When a (010) slab of orthorhombic YScGe₂ (space group Pmc2₁, no. 26) (thickness t = 16.7 Å) is calculated with DFT (PBEsol), the density of states within about 0.2 eV of the Fermi level is 0.658 states/eV per atom.

We ran DFT (PBEsol) on a (010) slab of monoclinic CrPtNi₃ (space group C2/m, no. 12) (thickness t = 7.2 Å) and found that its density of states within about 0.2 eV of the Fermi level is 1.612 states/eV per atom.

We ran rev-vdW-DF2 on a (100) slab of tetragonal CoNiCu (space group P4/nmm, no. 129) (thickness t = 3.7 Å) and found that its density of states within about 0.2 eV of the Fermi level is 0.986 states/eV per atom, its spin polarisation near the Fermi level is -68.01 % and its largest spin moment on one atom is 1.829 μB.

When rhombohedral Ru₅Ni (space group R32, no. 155) is calculated with BEEF-vdW, the density of states within about 0.2 eV of the Fermi level is 1.009 states/eV per atom.

When a (110) surface slab of Fe₄PtNi (about 8 Å thick, orientation given in the ordered crystal's axes, with copper in place of the outermost iron) is calculated with hybrid DFT (HSE06), the density of states within about 0.2 eV of the Fermi level is 0.335 states/eV per atom, the spin polarisation near the Fermi level is -34.15 % and the largest spin moment on one atom is 3.276 μB.

When rhombohedral V₃Mo₃Sb₂ (space group R32, no. 155) is calculated with hybrid DFT (HSE06), the density of states within about 0.2 eV of the Fermi level is 0.536 states/eV per atom.

When a (100) slab of orthorhombic YCoGe₂ (space group Cmcm, no. 63) (thickness t = 8.2 Å) is calculated with hybrid DFT (HSE06), the density of states within about 0.2 eV of the Fermi level is 0.525 states/eV per atom.

When a (11-20) slab of trigonal PdNiAuIn₂ (space group P3m1, no. 156) (thickness t = 6.5 Å) is calculated with DFT (PBEsol), the density of states within about 0.2 eV of the Fermi level is 0.528 states/eV per atom.

We ran MS-B86bl on tetragonal Ru₃RhAl₄ (space group I4/mmm, no. 139) and found that its density of states within about 0.2 eV of the Fermi level is 0.559 states/eV per atom.

We ran optB88-vdW on a 2D form of rhombohedral HfBiTe (space group R-3m, no. 166) (1-layer-thick film) and found that its density of states within about 0.2 eV of the Fermi level is 0.485 states/eV per atom.

We ran hybrid DFT (HSE06) on a (11-20) slab of rhombohedral Ag₂Cu₇ (space group R-3, no. 148) (thickness t = 4.6 Å) (remark: doubtful) and found that its density of states within about 0.2 eV of the Fermi level is 0.239 states/eV per atom.

We ran DFT (r2SCAN) on a (110) slab of tetragonal VNi (space group P4/mmm, no. 123) (thickness t = 8.8 Å) and found that its density of states within about 0.2 eV of the Fermi level is 1.212 states/eV per atom.

We ran r²SCAN+SOC on a (001) slab of orthorhombic Ir₂RhAl₈ (space group Immm, no. 71) (thickness t = 11.4 Å) and found that its density of states within about 0.2 eV of the Fermi level is 0.303 states/eV per atom.

We ran DFT (PBEsol) on a (010) surface slab of Ti₄In (~8 Å thick ({001} of the parent tetragonal lattice), outermost In replaced by Al) and found that its density of states within about 0.2 eV of the Fermi level is 1.498 states/eV per atom, its spin polarisation near the Fermi level is 7.48 % and its largest spin moment on one atom is 0.425 μB.

When tetragonal TaRu₃Ge₂ (space group P4/mmm, no. 123) is calculated with HSE12, the density of states within about 0.2 eV of the Fermi level is 0.414 states/eV per atom.

When a (110) slab of orthorhombic ordered Hf₀.₅Ti₀.₅Si₂ (space group Pmma, no. 51) (thickness t = 7.6 Å) is calculated with hybrid DFT (HSE06), the density of states within about 0.2 eV of the Fermi level is 0.304 states/eV per atom.

We ran DFT (r2SCAN) on the (110) surface of Hf3Te (space group I-4) (7.9 Å film) and found that its density of states within about 0.2 eV of the Fermi level is 0.770 states/eV per atom.

We ran LDA (VWN) on a (100) film of PtPdZn4 (about 8 Å thick (on the ordered crystal's own axes), with Cd for the outermost Zn) and found that its density of states within about 0.2 eV of the Fermi level is 0.348 states/eV per atom.

When a (100) slab of tetragonal PtAu₃ (space group I4/mmm, no. 139) (thickness t = 10.3 Å) is calculated with DFT (r2SCAN) (remark: doubtful), the density of states within about 0.2 eV of the Fermi level is 0.304 states/eV per atom.

We ran optB86b-vdW on UCoP2 (space group P4/nmm) and found that its density of states within about 0.2 eV of the Fermi level is 1.587 states/eV per atom, its spin polarisation near the Fermi level is 39.65 % and its largest spin moment on one atom is 1.023 μB.

As measured, V2O3 (R-3c) has an ordered moment of 1.2 μB (for V). When corundum-type V2O3 (space group R-3c) is calculated with r²SCAN+D3(BJ), the density of states within about 0.2 eV of the Fermi level is 0.506 states/eV per atom, the spin polarisation near the Fermi level is 100 % and the largest spin moment on one atom is 1.660 μB.

We ran HISS on the (100) surface of YCuBC (space group P4/nmm) (7.1 Å film) and found that its density of states within about 0.2 eV of the Fermi level is 0.279 states/eV per atom.

We ran mBEEF on tetragonal LaY₂Cu (space group P4/mmm, no. 123) and found that its density of states within about 0.2 eV of the Fermi level is 1.258 states/eV per atom and its mean Fermi velocity is 2.999 10⁵ m/s.

We ran HISS on tetragonal ZrCo₂Ni₄ (space group I4/mmm, no. 139) and found that its density of states within about 0.2 eV of the Fermi level is 0.345 states/eV per atom, its spin polarisation near the Fermi level is -22.88 % and its largest spin moment on one atom is 2.184 μB.

When orthorhombic YPtAg (space group Cmcm, no. 63) is calculated with r²SCAN+SOC, the density of states within about 0.2 eV of the Fermi level is 0.400 states/eV per atom.

When a (010) slab of triclinic Au₂GeBi₂ (space group P-1, no. 2) (thickness t = 6.0 Å) is calculated with vdW-DF3-opt1 (remark: doubtful), the density of states within about 0.2 eV of the Fermi level is 0.509 states/eV per atom.

When a (100) surface slab of Au₆AgIn₂ (thickness of about 9 Å, with substitution of the outermost In by Cd) is calculated with DFT (r2SCAN) (remark: doubtful), the density of states within about 0.2 eV of the Fermi level is 0.296 states/eV per atom.

When a (010) surface slab of Ti₃V₂C₅ (around 8 Å in thickness) is calculated with DFT (r2SCAN), the density of states within about 0.2 eV of the Fermi level is 0.251 states/eV per atom.

When a (110) slab of orthorhombic Zr₂Co₃Si₄ (space group Cmce, no. 64) (thickness t = 7.2 Å) is calculated with DFT (PBEsol), the density of states within about 0.2 eV of the Fermi level is 0.803 states/eV per atom.

We ran DFT (PBEsol) on a (010) slab of orthorhombic ordered W₀.₆Mo₀.₄ (space group Fmmm, no. 69) (thickness t = 6.7 Å) and found that its density of states within about 0.2 eV of the Fermi level is 0.884 states/eV per atom.

We ran DFT (r2SCAN) on ScZrSe (space group P4/nmm) and found that its density of states within about 0.2 eV of the Fermi level is 0.916 states/eV per atom.

When a (100) slab of tetragonal CaPt₃Si (space group I4mm, no. 107) (thickness t = 6.0 Å) is calculated with DFT (r2SCAN), the density of states within about 0.2 eV of the Fermi level is 0.307 states/eV per atom.